Simulation summary

| Compound | Symmetry | Theory | Real permittivity ε′ at 633 nm | Dielectric loss factor ε″ at 633 nm wavelength |
|---|---|---|---|---|
| manganese boride (MnB) | I4_1/amd | r2SCAN meta-GGA | 2.5 | 24 |
| Y-V-Ru compound Y2VRu3 | P6_3/mmc | r2SCAN meta-GGA | -1.9 | 32 |